Calculated properties

a-Al$_{15.7}$Si$_{13.9}$Zr$_{3.6}$B$_{3.3}$O$_{63.5}$ by r²SCAN+rVV10 (remark: a learned potential made the glass) → volumetric mass density 2.998 g/cc, Young's modulus 97.4 GPa, avg. CN of cations 4.35, average nearest-neighbor bond length 1.761 Å, energy of formation ΔE$_{f}$ -3.07 eV atom⁻¹
a-Zr$_{13.8}$Hf$_{8.2}$Ti$_{8.2}$Ta$_{2.6}$O$_{67.1}$ by r²SCAN+rVV10 (remark: a learned potential made the glass) → volumetric mass density 6.254 g/cc, Young's modulus 132 GPa, avg. CN of cations 6.24, average nearest-neighbor bond length 2.074 Å, energy of formation ΔE$_{f}$ -3.53 eV atom⁻¹